First-principles data

KNaZnO2 [C2/c], (001)-oriented surface, 6.7 Å film
functional: r²SCAN
E_vac − E_VBM: 3.92 eV